Simulation summary

Calculations on Y6Bi5Sb [C2/m, No. 12] with r²SCAN+rVV10 yield an energy of formation of -1.18 eV per atom.

With r2SCAN meta-GGA, we obtain for RbLa(NH2)4 [C2/c, No. 15] an energy of formation of -0.58 eV per atom.

Calculations on Rb2RhCl2F4 [I4/mmm] with r2SCAN meta-GGA yield an energy of formation of -2.11 eV per atom.

With r2SCAN meta-GGA, we obtain for ScMn4Al8 [I4/mmm, No. 139] an energy of formation of -0.34 eV per atom.

Calculations on Ca2Co5Ge4 [Fmmm] with r2SCAN meta-GGA yield an energy of formation of -0.24 eV per atom.

Calculations on CuMnTe2 [P-4m2, No. 115] with r²SCAN+rVV10 yield an energy of formation of -0.26 eV per atom.

With r2SCAN meta-GGA, we obtain for Pd2GeO6 [Pnnm, No. 58] an energy of formation of -0.86 eV per atom.

Calculations on Co24Pt5 [I-43m, No. 217] with r2SCAN meta-GGA yield an energy of formation of -0.04 eV per atom.

With r2SCAN meta-GGA, we obtain for Y3WO6(BO3) [P63, No. 173] an energy of formation of -3.33 eV per atom.

Calculations on Sr2RhCu3As4 [P-4m2] with r2SCAN meta-GGA yield an energy of formation of -0.62 eV per atom.

With r2SCAN meta-GGA, we obtain for CoNi2Cu [P4/mmm, No. 123] an energy of formation of 0.02 eV per atom.

With r2SCAN meta-GGA, we obtain for La3Pd2Ga3 [P-62m, No. 189] an energy of formation of -0.72 eV per atom.